Calculated properties

## the reaction CCHCHCCHCC* → CHCCHCC* + CHC* on Mo(110)
optB88-vdW//rev-vdW-DF2 results
remark: not checked against measurements
surface reaction energy ΔE, each adsorbate in its own cell: -0.53 eV

## bare Ru(0001), reaction Hf(OiPr)4 → C12H27HfO4* + H* (by C-H scission; Hf(OiPr)4 = tetraisopropoxohafnium) at a full inhibitor layer of aniline (bound by aniline → C6H6N* + ½ H2; 1.9 per nm²), 1.57 nm² cell
r²SCAN+rVV10 results
remark: not checked against measurements
reaction energy to the adsorbed products, relative to the separated reactants: -1.68 eV